Calculated properties

K₂NaMoO₃F₃ (P4₂nm) was studied in r²SCAN shifted to the HSE06 gap, where its RI (long-wavelength limit) equals 1.72, its electronic contribution to the dielectric constant equals 2.96, its 589 nm refractive index equals 1.75, its static electronic birefringence equals 0.024, its birefringence (λ = 589 nm) equals 0.030 and its Abbe number equals 29. Within r2SCAN meta-GGA, HfFeIrSn (F-43m) is found to have a DOS(EF) of 0.37 per eV per atom. Within r2SCAN meta-GGA, Pt₄Cu₃ (R3) is found to have a N_5d(EF) of Pt in states/(eV·Pt atom) of 1.13 and a N_3d(EF) of Cu in states/(eV·Cu atom) of 0.24. Ba₃Mg₄Sn₄ (Immm) was studied in r2SCAN meta-GGA, where its DOS(EF) equals 0.11 per eV per atom. Within r2SCAN meta-GGA, Au4GaSn (C2/m) is found to have a real part of the dielectric function at 633 nm of -13 and an imaginary part of the dielectric constant at a wavelength of 633 nm of 16. TaSbS₄ (P2/m) was studied in r²SCAN+rVV10, where its density of states at the Fermi energy including spin-orbit interaction equals 0.15 per eV per atom. C₁₄H₁₅Cl₂NS (P1̄) was studied in r²SCAN+rVV10, where its stiffness coefficient c11 equals 20.2 GPa, its stiffness coefficient c12 equals 9.1 GPa, its stiffness coefficient c13 equals 8.9 GPa, its stiffness coefficient c22 equals 21.8 GPa, its stiffness coefficient c23 equals 8.2 GPa and its stiffness coefficient c33 equals 17.9 GPa. In the lab, InF3 (R-3c) shows a refractive index of 1.453 (at 589 nm). Within r²SCAN shifted to the HSE06 gap, InF₃ (Im3̄) is found to have a RI (long-wavelength limit) of 1.43, an electronic contribution to the dielectric constant of 2.06, a 589 nm refractive index of 1.44, an Abbe number of 72, an energy at which direct absorption first reaches 1 per micrometre of 6.83 eV and a calculated E_onset − Eg of 0.45 eV. LaYAl₂ (Amm2) was studied in r2SCAN meta-GGA, where its unscreened free-carrier plasma energy ħω_p equals 2.27 eV, its minimum unscreened plasma energy over polarizations equals 2.06 eV, its first (lowest) plasmon energy equals 12.22 eV, its solar absorptance αs (opaque) equals 47 %, its visible light transmittance of a 10 nm film equals 28 % and its energy width ΔE of the hyperbolic window equals 0.00 eV. LaIrBr (P3̄m1) was studied in r²SCAN+rVV10, where its interband threshold energy Eib equals 0.73 eV, its solar absorptance αs (opaque) equals 60 %, its visible light transmittance of a 10 nm film equals 42 %, its energy width ΔE of the hyperbolic window equals 0.00 eV and its interband ε2 averaged over 800–2500 nm equals 9.6. Within r2SCAN meta-GGA, Mn₆Co₅Ge (Cmmm) is found to have a DOS(EF) of 0.56 per eV per atom. LaYNiRh (Amm2) was studied in r2SCAN meta-GGA, where its average volume per atom equals 22 Å³/atom. BaPdRuO6 (P312) was studied in r2SCAN meta-GGA, where its unscreened free-carrier plasma energy ħω_p equals 0.83 eV, its first (lowest) plasmon energy equals 7.99 eV, its solar absorptance αs (opaque) equals 73 %, its visible light transmittance of a 10 nm film equals 58 % and its interband ε2 averaged over 800–2500 nm equals 2.4. MgNiAl (Imma) was studied in r2SCAN meta-GGA, where its DOS(EF) equals 0.31 per eV per atom. Within r²SCAN+rVV10, Ba₃Mg₂As₄ (C2/m) is found to have a rigidity modulus of 28.4 GPa, a tensile modulus of 70.3 GPa, a Poisson ratio (ν) of 0.24, a ρ of 4.79 g/cm^3, a K of 44.3 GPa and a universal anisotropy of 0.27. La₂Pt₃Al₄Ge (P4̄m2) was studied in r2SCAN meta-GGA, where its ρλ product along the least favorable axis equals 52.8 ×10⁻¹⁶ Ω m². Within r2SCAN meta-GGA, Ba₂AuZn₃Sn₄ (P4̄m2) is found to have a C_abs/V of a small sphere in water (400–700 nm) of 14 μm²/μm³ and a C_abs/V of a small sphere in water (700–1350 nm) of 7.0 μm²/μm³. Within r2SCAN meta-GGA, ScNb2C3 (Pnma) is found to have a N_3d(EF) of Sc in states/(eV·Sc atom) of 0.13, a N_4d(EF) of Nb in states/(eV·Nb atom) of 0.37 and a N_2p(EF) of C in states/(eV·C atom) of 0.17. Within r²SCAN+rVV10, Li3UTe4 (P2/c) is found to have a nearest-neighbour bond length d(U–Te) of 2.91 angstrom and a nearest-neighbour bond length d(Li–Te) of 2.93 angstrom. Within r2SCAN meta-GGA, Y₄MgS₅ (I4/m) is found to have an interband imaginary permittivity ε″ at 3 eV of 1.1 and an interband imaginary permittivity ε″ at 5 eV of 3.3. Within r2SCAN meta-GGA, the 119Sn Mössbauer spectrum of K4MgCdSn2 (P-6m2) is found to have a mean isomer shift δ with respect to CaSnO₃ or SnO₂ of 1.97 mm/s. Within r²SCAN+rVV10, Ba₅In₂P₆ (Pbam) is found to have a bulk modulus B0 of 45 GPa. Y₃AuZn₃ (Imm2) was studied in r2SCAN meta-GGA, where its calculated band gap Eg equals 0.0 eV. Au8ZnGe2 (C2/m) was studied in r2SCAN meta-GGA, where its electric field gradient Vzz at Zn equals -4.91 ×10²¹ V/m², its quadrupole asymmetry parameter for zinc equals 0.68, its Zn NQCC (absolute value) equals 14.5 MHz, its highest nuclear quadrupole resonance frequency of zinc equals 4.04 MHz, its electric field gradient Vzz at Ge equals 3.93 ×10²¹ V/m² and its quadrupole asymmetry parameter for germanium equals 0.48.